We ran BEEF-vdW on the ScGaAl(001) surface (Pnma, no. 62) (film 7.9 angstroms in thickness) and found that its work function Φ is 3.54 eV.